Simulation summary

Crystal	Symmetry	System	Functional	Remark	Result
Sr-deficient perovskite SrTiO$_3$ with 1 Sr-site vacancy and 2 Sr-site Nd per 4 f.u.	-	lowest arrangement found, stress-free, space group Cm, pseudocubic axes a ≤ b ≤ c	r2SCAN+rVV10	not checked against measurements	lattice constant a 3.821 Å; unit cell parameter b 3.867 Å; c-axis lattice constant 3.873 Å; volume per formula unit 57.24 Å^3; average cation–anion–cation bond angle between linked octahedra 162.4 °; largest deviation of α, β or γ from 90° 0.1 °
gas-phase ion-pair formation e⁻ + SiMe2(SH) → SiMe(SH)⁺ + CH3⁻ + e⁻	-	-	ωB97M-V//ωB97X-D3(BJ)	not checked against measurements	thermodynamic threshold energy at 0 K 10.29 eV
aqueous acid attack by H$_3$O⁺ on cluster-modeled low-k organosilicate (SiF$_3$-CH$_3$) with hydrolytic Si-C bond rupture	-	4 further explicit waters, etchant at 1 mol/L, an alternative to the lowest path found, associative path	ωB97M-V/SMD//B3LYP-D4	this method missed its lab check; probably too high, as the hydronium must stay beside the bond	activation free energy at 25 °C (largest rise from the reactants or any earlier minimum) 174.9 kJ mol⁻¹
MoOCl$_4$* → MoOCl$_3$* + Cl* on Mo(321)	-	-	rev-vdW-DF2	this method missed its lab check; it probably has a faster way to split; further bonds break past the saddle	activation energy from the adsorbed reactant 0.08 eV; transition-state energy relative to the gas-phase reactant -6.79 eV
polar orthorhombic (Pca21) ZrO$_2$ with Sc on 6.25% of the cation sites and F on 3.12% of the anion sites	-	stress-free, one quasi-random Zr30Sc2O62F2 cell, uniform polarization reversal with oxygen crossing the cation planes, through Pbcm	DFT-r2SCAN	the same calculation in r2SCAN+rVV10 missed its lab check; real films switch at far lower fields	intrinsic coercive field for forward switching, from the steepest slope of the energy path 14.1 MV/cm; theoretical intrinsic coercivity from the steepest slope of the polarization-reversal path, backward 14.1 MV/cm
SiMe3(NEt2) adsorbed on amorphous Si2N2O with 1.7 NH2, 3.4 OH and 3.4 NH per nm²	-	coverage 0.85 per nm², intact	r2SCAN+rVV10	not checked against measurements; one small patch, and a learned potential made the glass; the surface is metastable, as it has a lower form	E$_{ads}$ (negative for stable adsorption) -0.83 eV
amorphous TiO$_2$ with 4.1×10¹⁴ OH/cm²	-	reaction Ru(tmm)(CO)3 → Ru(tmm)(CO)2* + CO (Ru(tmm)(CO)3 = tricarbonyl(trimethylenemethane)ruthenium) at a full inhibitor layer of ethanol (bound by EtOH + OH* → C2H5O* + H2O; 4.1 per nm²), 1.46 nm² cell, gas at 10 Pa	transition-state theory on HSE06-D3(BJ)//r2SCAN+rVV10	not checked against measurements; one patch of a glass that a learned potential made; with estimated vibrations	log10 of the rate constant from the adsorbed state in s⁻¹ at 250 °C -6.9
chlorine-covered silicon (110) surface	-	reaction GeCl2(g) + Cl* → GeCl3* (insertion in a surface bond) at a surface Si atom, 1.25 nm² cell	transition-state theory on r2SCAN+rVV10	not checked against measurements; includes the strain of a crowded layer	log10 of the rate in s⁻¹ per unoccupied site for gas-phase reactant at 1 Torr crossing the barrier at 400 °C -10.8; log10 of the rate in s⁻¹ per unoccupied site for gas-phase reactant at 1 Torr crossing the barrier at 600 °C -8.0; log10 of the rate in s⁻¹ per unoccupied site for gas-phase reactant at 1 Torr crossing the barrier at 800 °C -6.2; log10 of the rate in s⁻¹ per unoccupied site for gas-phase reactant at 1 Torr crossing the barrier at 1000 °C -5.0; log10[k(400 °C)/s⁻¹], starting from the adsorbed state -2.6; log10[k(600 °C)/s⁻¹], starting from the adsorbed state 0.7
TaN	P-6m2	WC-type structure, in shear on (11-22) along [-1-123], other stresses relaxed	DFT-r2SCAN	-	bond distance r_Ta–N (bond with the largest elongation, shear strain 0%) 2.226 Å; bond distance r_Ta–N (bond with the largest elongation, shear strain 1.4%) 2.232 Å; bond distance r_Ta–N (bond with the largest elongation, shear strain 3.5%) 2.243 Å; bond distance r_Ta–N (bond with the largest elongation, shear strain 7%) 2.261 Å; bond distance r_Ta–N (bond with the largest elongation, shear strain 10.5%) 2.282 Å; bond distance r_Ta–N (bond with the largest elongation, shear strain 14%) 2.305 Å
amorphous Ta$_2$O$_5$ with 4.7×10¹⁴ OH/cm²	-	bis(ethylcyclopentadienyl)ruthenium adsorbed on a full inhibitor layer of ethanol (bound by EtOH + OH* → C2H5O* + H2O; 4.7 per nm²), less one molecule per cell,, 1.27 nm² cell, gas at 10 Pa	transition-state theory on rev-vdW-DF2//r2SCAN+rVV10	not checked against measurements; one patch of a glass that a learned potential made; the slab has a lower form; with estimated vibrations	log10 of the equilibrium fractional coverage of the molecular (non-dissociated) precursor state at 250 °C, ignoring its reactions -8.4
parallel bilayer of SnS2 on GaS in AbbA AbC stacking	-	sites lettered from the bottom, anions in capitals, strained to a common lattice	HSE06-D3(BJ) on r2SCAN+rVV10 geometries	not checked against measurements	potential step ΔV (upper minus lower vacuum) -10.8 mV
isolated neutral Se–Ir atom pair	-	lowest electronic state found, relative to the separate atoms	scalar-relativistic MP2	not checked against measurements; lacks spin-orbit coupling, which matters here	two-body interaction energy at 1.8 Å separation -1.098 eV; two-body interaction energy at 2 Å separation -3.532 eV
pristine Cu(111)	-	reaction Hf(NMe2)4 → C8H23HfN4* + H* (by C-H scission; Hf(NMe2)4 = tetrakis(dimethylamido)hafnium) at a full inhibitor layer of butyl(dimethylamino)dimethylsilane (bound by SiMe2(nBu)(NMe2) → SiC8H20N* + ½ H2; 1.3 per nm²), less one molecule per cell,, 1.48 nm² cell	r2SCAN+rVV10	not checked against measurements	transition-state energy relative to the separated reactants -0.50 eV; activation barrier relative to the adsorbed state 0.99 eV
polar orthorhombic (Pca21) ZrO2 with Lu on 3.12% of the cation sites and Ta on 3.12% of the cation sites	-	stress-free, one quasi-random Zr30LuTaO64 cell	r2SCAN+rVV10	-	ECN(O) 3.4; average bond length l$_{av}$ of O 2.142 Å
substitutional Ir on the Zr site in amorphous Ru$_{50}$Zr$_{50}$	-	mean over sites	RPBE on r2SCAN geometries	the same calculation in r2SCAN missed its lab check; a learned potential made the glass; only 1 site gave a value; sites were chosen for an easy hop of the host's atom	vacancy-hop activation energy relative to Zr self-diffusion (migration barrier difference minus binding energy) 0.08 eV
V_O+2H complex in a-InGaZnO (In:Ga:Zn = 1:1:4)	-	-	DFT-r2SCAN	a learned potential made the glass; not checked against measurements	standard deviation over sites of the lowest single-jump migration barrier (two metal–H to one metal–H plus OH, charge 0) 0.18 eV; σ of the lowest single-hop E$_m$ over sites (H transfer from metal to metal, charge 0) 0.48 eV
surface reaction cyclo[C(CH$_2$CH$_3$)CH$_2$CH$_2$CH$_2$CH$_2$CH](ads) → cyclo[C(CH$_2$CH$_3$)CH$_2$CH$_2$CH$_2$CHCH](ads) + H(ads) on Ru(10$\bar{1}$1)	-	-	r2SCAN+rVV10//rev-vdW-DF2	not checked against measurements	reaction energy at infinite separation of the adsorbed species -0.80 eV
methylated amorphous SiO2 (a model of SiOCH), with 2.8 Si-CH3 and 1.4 OH per nm²	-	reaction [C2H3O2]* + Ta(NMe2)5 → NMe2* + [C2H3O2]Ta(NMe2)4 (Ta(NMe2)5 = pentakis(dimethylamido)tantalum) at a full inhibitor layer of acetic acid (bound by AcOH + OH* → C2H3O2* + H2O; 0.7 per nm²), 1.45 nm² cell, gas at 10 Pa	transition-state theory on rev-vdW-DF2//r2SCAN+rVV10	not checked against measurements; one patch of a glass that a learned potential made; the slab may have a lower form; with estimated vibrations	log10 of the site-normalized net reaction rate in s⁻¹ at 150 °C, with competing channels neglected -21.4; log10 of the site-normalized net reaction rate in s⁻¹ at 250 °C, with competing channels neglected -17.7; log10 of the site-normalized net reaction rate in s⁻¹ at 350 °C, with competing channels neglected -15.1
gaseous W(CO)(NH3)⁻	-	quartet, anion of: ammine(carbonyl)tungsten	ωB97X-D3(BJ)	-	zero point energy (ZPE) 1.181 eV; lowest harmonic vibrational frequency 62 cm^-1; highest harmonic vibrational frequency 3499 cm^-1
interstitial H in non-crystalline Ga-Zn oxide of metal ratio Ga:Zn = 1:1	-	162-atom sample no. 7, Fermi level at the conduction band minimum, against ½H2	DD-PBE0	a learned potential made the glass; the activation energy is too high, to judge by measurements	formation energy of the most stable site plus percolation barrier for migration, charge +1 1.48 eV
zinc indium gallium oxide (ZnInGaO$_4$)	R3m	Sr$_\text{Zn}$	DFT-HSE06	this charge state isn't settled	minimum Sr–O interatomic distance in charge state 0 2.24 Å; magnitude of the Sr displacement from its lattice site for defect charge 0 0.07 Å
gaseous ZnCpEt	-	name: (cyclopentadienyl)(ethyl)zinc	binary-encounter-Bethe (BEB) theory on Hartree-Fock orbitals with an ωB97M-V threshold	not checked against measurements	maximum total electron ionization cross section σ$_{max}$ 18.9 Å²; electron energy at the ionization cross section maximum 76 eV
Gd-doped m-HfO$_2$ (P21/c), 12.5 cat% Gd, with 3.12% compensating O vacancies	-	clamped to the polar phase's (001) plane at -2% biaxial strain, in its own lowest orientation, one quasi-random Hf28Gd4O62 cell	DFT (LDA)	not checked against measurements	mean static dielectric constant at fixed strain 16.7; out-of-plane static dielectric constant (constant strain, long axis parallel to the film normal, twofold axis perpendicular to it) 14.9; average ion-clamped dielectric constant ε$_∞$ 4.92; lowest principal low-frequency permittivity at constant strain, electronic plus ionic 14.7; second-largest principal static permittivity at constant strain 17.3; largest eigenvalue of the static dielectric tensor at fixed strain 18.2
θ-Al$_2$O$_3$	-	Vac$_\text{Al}$, charge 0, spin 3/2, on the Al site with 4 O at a mean 1.77 Å, about C2 symmetry, nucleus: Al with 4 O at 1.75 to 1.79 Å, 3.4 Å from the atom with the most spin, mean of 2 alike	DFT-HSE06	the ground state is unsure	²⁷Al C$_Q$ -7.61 MHz; EFG asymmetry parameter η 0.26; N↑ − N↓ in the atom's Voronoi cell -0.003 electrons; PAW-sphere s spin population of the atom -0.002 electrons; p contribution to the site's PAW-sphere spin magnetisation -0.003 electrons; d-projected spin magnetization within the atom's PAW sphere 0.001 electrons